* hydroxylated α-Al₂O₃(0001), with 15.3 bridging OH per nm², reaction O-H* + TiI4 → O-TiI3* + HI (first ligand exchange), slab area 1.37 nm² per cell: RPBE//r²SCAN+rVV10 (remark: r2SCAN+rVV10 missed its lab check on barriers; a higher saddle may lie on the way) activation energy, taken as the largest minimum-to-saddle rise 1.15 eV, TS energy relative to isolated reactants 1.48 eV, reverse barrier, largest rise from a minimum to a saddle 1.02 eV, overall kinetic barrier (largest E_later − E_earlier over all pairs of states, counting desorption) 1.48 eV
* amorphous Si2N2O with 1.7 NH2, 3.4 OH and 3.4 NH per nm², etch step (*NH)(*O)Si(OH)2 + H2O(g) → (*NH)Si(OH)3 + *OH (H2O breaking the Si-O back bond; once the site has reacted with 1 H2O), at the Si that starts bonded to O at 1.62, O at 1.63, O at 1.66 and N at 1.71 Å, whose 1.66 Å bond breaks, 1.18 nm² cell: rev-vdW-DF2//r²SCAN+rVV10 (remark: r2SCAN+rVV10 missed its lab check on barriers; its edge-sharing tetrahedra may be unusually reactive; one patch of a glass that a learned potential made; one site of one small amorphous model; the surface is metastable, as it has a lower form) forward barrier from the adsorbed state 2.00 eV, TS energy relative to isolated reactants 1.28 eV, activation energy of the reverse reaction 1.11 eV, effective barrier (largest energy rise from an earlier to a later state along the pathway) 2.00 eV
* Ge(001)-2x1:Cl, reaction GeH4(g) + Cl* → GeH3* + HCl(g) (exchange with a surface group; the two bonds swap partners) at a surface Ge atom, periodic surface cell, 2.56 nm²: ωB97M-V//r²SCAN+rVV10 (remark: not checked against measurements) E_a (relative to the adsorbed state) 1.52 eV, E_TS relative to separated reactants 1.36 eV, energy barrier of the reverse surface reaction, from adsorbed products 1.57 eV, overall kinetic barrier for reaction and desorption (largest cumulative climb between any state and a later one) 1.52 eV
* fluorine-terminated m-HfO₂(-111) with a F surface density of 18.3 nm⁻², ligand transfer F* + HBr → Br* + HF, which hands Br to a top Hf atom (originally bonded to 5 F and 3 O), 1.31 nm^2 surface supercell: rev-vdW-DF2//r²SCAN+rVV10 (remark: r2SCAN+rVV10 missed its lab check on barriers; a higher saddle may lie on the way; a lower path may exist; a surface atom is also pulled from its site; the saddle covers only part of the step; the starting site has a lower form; the surface is metastable, as it has a lower form) activation energy E_a, referenced to the adsorbed state 0.72 eV, transition state energy with respect to the separated reactants 0.46 eV